Calculated properties

| Compound | Symmetry | System | Theory | Remark | Density of states within about 0.4 eV of the Fermi energy [states/eV per atom] |
|---|---|---|---|---|---|
| tetragonal BaLaCuO<sub>4</sub> | #107 | Cd<sub>Cu</sub> center, 1 in 5 | HISS | doubtful: the average over energy may be far from the value at the Fermi level itself, and can even change the other way | 0.161 |
| tetragonal YRh<sub>4</sub>Ge<sub>2</sub> | #136 | - | DFT (r2SCAN) | - | 0.628 |